Computed values

Calculations on an O atom (bonded to 3 In and 1 Ga; 2.81 Å from the defect) at an O vacancy holding one H (charge +1; as H on metal; the missing O was bonded to 1 In and 2 Ga; nearest metals Ga at 1.8 Å, Ga at 2.2 Å, In at 2.3 Å, In at 3.2 Å and Ga at 3.2 Å) in amorphous In-Ga oxide (In:Ga = 3:1) with HSE06 on r2SCAN geometries (remark: such values missed their lab check; a learned potential made the glass; the sign means little, as η is near 1) yield a ¹⁷O quadrupolar coupling constant C_Q of 2.36 MHz.
Calculations on the reaction H* + H* → H2(g) (recombinative desorption) at two top atoms that surface each other across a trough (Ge-H and Ge-H) on Ge(110) surface covered with adsorbed hydrogen (1.36 nm² slab cell) with HSE06-D3(BJ)//r2SCAN+rVV10 (remark: r2SCAN+rVV10 missed its lab check on barriers) yield a barrier height of 1.77 eV and a reverse reaction barrier relative to the adsorbed product state of 0.08 eV.
Calculations on the reaction O-SiMe2(NMe2)* + NH2 → O-SiMe2(NMeCH2)* + NH3 (hydrogen abstraction by a radical; following O-H* + SiMe2(NMe2)2 → O-SiMe2(NMe2)* + HNMe2; the grafted Si is bonded to one O of the surface) on α-cristobalite SiO2(101) with 4.9 single Si-OH groups per nm² (1.63 nm² slab cell) with ωB97M-V//r2SCAN+rVV10 (remark: not checked against measurements; depends on whether the radical takes a hydrogen bond) yield an activation energy from the adsorbed state of 0.30 eV, an E_TS relative to separated reactants of 0.23 eV, a reverse reaction barrier relative to the adsorbed product state of 1.01 eV and a maximum uphill energy along the full pathway through desorption, from any state to any later one of 0.30 eV.
With LAK with a full core hole on r2SCAN geometries, we obtain for an O atom (neighbours Ga at 1.80 Å (which has 4 O), Zn at 2.06 Å (4 O), In at 2.17 Å (6 O)) in low-density a-InGaZnO4 model with ρ = 5.53 g·cm⁻³ (pristine structure from quench run 1, 1 eV line broadening, absolute energy scale set by the measured peak of ZnO) (remark: such values missed their lab check; a learned potential made the glass) a leading-edge position of the O K-edge XAS at σ_abs = 0.25 Mb of 531.40 eV, a spectral centroid E_c of the oxygen K-edge absorption in the range 528 to 548 eV of 538.18 eV, an energy position of peak 1 of 2 in the O K-edge X-ray absorption near-edge structure of 534.5 eV and an E_peak (O K-edge XAS, 2nd of 2 peaks) of 541.2 eV.
With optB88-vdW//r2SCAN+rVV10, we obtain for the reaction [C2H3O2]* + Mo(C6H6)2 → [C2H3O2]Mo(C6H6)* + C6H6 at a full inhibitor layer of acetic acid (bound by AcOH + OH* → C2H3O2* + H2O; 5.4 per nm²), less one molecule per cell, on amorphous Al2O3 surface bearing 7.2 OH groups per nm² (lateral cell area: 1.11 nm²) (remark: not checked against measurements; a lower path may exist; from a constrained structure, not a true saddle; one patch of a glass that a learned potential made; the constraint may raise the top; the reference layer relaxed to a lower form; the slab has a lower form; the true top may be higher) an activation barrier from the adsorbed state of 2.33 eV.
With PBEsol (partly with r2SCAN force constants) + T-matrix and Boltzmann transport, we obtain for a gallium dopant on a silicon site (GaSi) in zinc-blende Ge0.5Si0.5 (ordered structure, -1 charge state, defect concentration 1×10²⁰ cm⁻³, electron-phonon scattering neglected) (remark: the same calculation in r2SCAN missed its lab check on dopants that give free carriers; the real, disordered material conducts heat much less well) a mean phonon-defect scattering rate τ⁻¹ at 0.5 THz from the force-constant perturbation V_K alone of 0.0021 ns⁻¹, a mean phonon-defect scattering rate τ⁻¹ at 1 THz from the force-constant perturbation V_K alone of 0.035 ns⁻¹, a mean phonon-defect scattering rate τ⁻¹ at 1.5 THz from the force-constant perturbation V_K alone of 0.23 ns⁻¹, a mean phonon-defect scattering rate τ⁻¹ at 2 THz from the force-constant perturbation V_K alone of 2.2 ns⁻¹, a mean phonon-defect scattering rate τ⁻¹ at 3 THz from the force-constant perturbation V_K alone of 28 ns⁻¹ and a mean phonon-defect scattering rate τ⁻¹ at 4 THz from the force-constant perturbation V_K alone of 18 ns⁻¹.
Calculations on NH3-covered Al/Rh-terminated RhAl(110) (simulation cell of 1.01 nm² in the surface plane) with r2SCAN+rVV10//rev-vdW-DF2 (remark: not checked against measurements; at best metastable in rev-vdW-DF2) yield a mean energy of adsorption per adsorbed species at 5.9 nm⁻² (more negative = stronger binding, zero = unbound) of -0.58 eV.
Calculations on an H atom (of a hydroxyl; nearest O at 0.979 and 1.67 Å; its O has Zn at 1.94 Å (which has 4 O), In at 2.06 Å (5 O)) at interstitial H (charge +1; as a hydroxyl; nearest metals Zn at 2.5 Å, Zn at 2.5 Å, Zn at 2.5 Å, In at 2.6 Å and In at 2.7 Å) in amorphous mixed oxide of indium, gallium and zinc in the atomic proportions 2:1:2 with LAK on r2SCAN geometries (remark: such values missed their lab check, which had only other elements; a learned potential made the glass; the structure isn't a minimum in HSE06) yield a nuclear quadrupole coupling constant C_Q of ²H of 0.240 MHz and a η_Q of 0.05.